{"compound": "magnesium metasilicate", "space_group": "R32", "system": "at 6 GPa", "method": "evGW0@r2SCAN", "theoretical lowest direct bandgap [eV]": 9.227, "observed": "MgSiO3 (enstatite, Pbca) at ambient pressure: band gap 8.8 eV (300 K, normal-incidence specular reflectance)"}
{"compound": "RbKPtF6", "space_group": "P312", "method": "PBEsol", "elastic tensor component C33 [GPa]": 15.86, "elastic tensor component C44 [GPa]": 7.88, "isotropic Poisson ratio (VRH)": 0.323, "speed of sound (longitudinal, polycrystalline) [km/s]": 2.582, "transverse acoustic velocity vT in polycrystalline form [km/s]": 1.319, "Debye temperature from elastic constants [K]": 161.2}
{"compound": "In5Al2AsSb6", "space_group": "R3m", "method": "PBEsol", "lowest optical-branch frequency at the BZ center (negative for an imaginary mode) [cm⁻¹]": 21.36}
{"compound": "CaAg2Se2", "space_group": "I4/mmm", "method": "HSE06", "ΔHf [eV atom⁻¹]": -0.84}